Computed values

| Compound | Symmetry | Case | Functional | Remark | Activation energy for net-transport (non-tracer) diffusion of whole formula units in the basal plane at 300 °C [eV] | log10 D of whole formula units (D in cm²/s, net transport, not tracer) at 100 °C, perpendicular to the c axis | log10 D of whole formula units (D in cm²/s, net transport, not tracer) at 300 °C, perpendicular to the c axis | log10 D of whole formula units (D in cm²/s, net transport, not tracer) at 400 °C, perpendicular to the c axis |
|---|---|---|---|---|---|---|---|---|
| Al3Hf | I4/mmm | stoichiometric crystal, D022 structure | RPBE + transition-state theory with r2SCAN vibrations | the same calculation in r2SCAN missed its lab check on diffusion in compounds; a lower path may exist | 3.28 | -46.7 | -31.3 | -27.0 |